DFT results

r2SCAN+rVV10 gives Ag2AlBiSe4 (Pmn21, no. 31) a principal EFG component Vzz at the Ag site of 3.34 ×10²¹ V/m², an Ag quadrupolar asymmetry parameter ηQ of 0.96, a principal EFG component Vzz at the Bi site of -9.49 ×10²¹ V/m², a Bi quadrupolar asymmetry parameter ηQ of 0.58, a modulus of the bismuth nuclear quadrupole coupling e²Qq/h of 96.9 MHz and a highest pure quadrupole resonance frequency of bismuth of 15.7 MHz.

r2SCAN+rVV10 gives Bi2ClInSe4 (C2/m, no. 12) an elastic modulus c44 of 21.2 GPa, an elastic modulus c55 of 14.2 GPa, an elastic modulus c66 of 35.0 GPa, an elastic modulus c15 of 12.3 GPa, an elastic modulus c25 of 8.2 GPa and an elastic modulus c35 of 20.3 GPa.

r2SCAN+rVV10 predicts that Cl6IrSr (C2/c, no. 15) has an average volume per atom of 24.3 Å³/atom.

r2SCAN predicts that AuPtSc2 (Pmc21, no. 26) has an E_form of -1.08 eV per atom.

r2SCAN+rVV10 gives Cl6La2Rb (C2/c, no. 15) an avg. Bader charge (Rb) of 0.89 e, an avg. Bader charge (La) of 1.86 e and an avg. Bader charge (Cl) of -0.77 e.

r2SCAN predicts that GeN4Sr4 (P21/c, no. 14) has an electron effective mass for density of states calculations of 0.33 m0, a conduction-band effective DOS at 300 K of 4.7e+18 cm⁻³, an energy separation to the next conduction band of 1.14 eV, a valence-band hole effective mass of 6.0 m0, a hole density-of-states effective mass of 5.0 m0 and an effective density of states in the valence band at 300 K of 2.8e+20 cm⁻³.

r2SCAN predicts that As5Ba4Pd5 (Cmcm, no. 63) has a DOS(EF) of 0.37 per eV per atom.

r2SCAN predicts that Al7CaCu2La2 (R-3m, no. 166) has an absorption cross section per unit volume of a small sphere in water from 400 to 700 nm of 12 μm²/μm³ and an absorption cross section per unit volume of a small sphere in water from 700 to 1350 nm of 3.8 μm²/μm³.

r2SCAN predicts that Bi5Gd3O12 (I-43m, no. 217) has a G of 40.4 GPa, a modulus of elasticity of 101 GPa, a Poisson ratio of 0.25, a volumetric mass density of 8.35 g/cm^3, a bulk modulus −V(∂P/∂V) of 66.4 GPa and a universal anisotropy index (5G_V/GR + KV/KR − 6) of 0.15.

r2SCAN gives CoCrV (P4/nmm, no. 129) a bare Drude plasma energy of 2.90 eV, a lowest unscreened intraband plasma energy over electric-field directions of 1.66 eV, a lowest plasmon frequency of 16.57 eV, an opaque-surface solar absorptance α_sol of 41 %, a visible light transmittance of a 10 nm film of 12 % and a hyperbolic bandwidth of 0.00 eV.

r2SCAN predicts that Hf2In3Zn3 (Pmmm, no. 47) has a mean interband ε″ (800–2500 nm) of 11.

r2SCAN+rVV10 gives C2H8Cl2MnN4O2 (Iba2, no. 45) an effective mass of holes in the c direction of 3.8 m0 and a hole effective mass along [010] of 41 m0.

r2SCAN predicts that GeMnO (Pmn21, no. 31) has a principal EFG component Vzz at the Mn site of -1.15 ×10²¹ V/m², a Mn quadrupolar asymmetry parameter ηQ of 0.50, a modulus of the manganese nuclear quadrupole coupling e²Qq/h of 9.16 MHz, a highest pure quadrupole resonance frequency of manganese of 2.63 MHz, a principal EFG component Vzz at the Ge site of -16.6 ×10²¹ V/m² and a Ge quadrupolar asymmetry parameter ηQ of 0.43.

r2SCAN predicts that ClF6HK2 (P-1, no. 2) has an E_above_hull of 25 meV/atom, an atomization energy per atom of 2.93 eV per atom and a volumetric mass density of 2.52 g/cm^3.

r2SCAN+rVV10 predicts that PdPtSe4 (P2/m, no. 10) has an absorption cross section per unit volume of a small sphere in water from 400 to 700 nm of 13 μm²/μm³ and an absorption cross section per unit volume of a small sphere in water from 700 to 1350 nm of 4.4 μm²/μm³.

r2SCAN gives BaCu2MgSi2 (P-3m1, no. 164) a spectral reflectance R(λ) at 450 nm of 44 %, a spectral reflectance R(λ) at 550 nm of 37 %, a spectral reflectance R(λ) at 633 nm of 35 % and a spectral reflectance R(λ) at 650 nm of 35 %.